First-principles data

## Sr2MgP2 [Ibam, no. 72]
r2SCAN+rVV10, with polar phonons by Feynman's polaron results
mass of the electrons' large polaron: 0.491 mₑ
mass of the holes' large polaron: 0.651 mₑ